Q: What does PBEsol give for a (11-20)-oriented hexagonal NiCu surface [No. 187] (7.4 Å film)?
A: The work function is 4.58 eV.

Q: What does revPBE give for the (110) surface of CoPt2Cu [Pmmm] (4.3 Å film)?
A: The work function is 5.03 eV.

Task: estimate the PBE result for a (100)-oriented tetragonal SrGa4 surface [No. 139] (8.8 Å film).
Answer: work function 3.75 eV

Q: What does PBEsol give for the (110) surface of YCu [Pm-3m] (12.1 Å film)?
A: The work function is 3.28 eV.